Calculated properties

crystal; symmetry; method; remark; E_mix (ref. Li3Sb and Na3Sb, both Fm-3m) [meV per atom]
Na2LiSb; #225; PET-OMat-S+D3(BJ) (machine-learned potential); doubtful: the cell and its end members may not have kept one structure; 126.1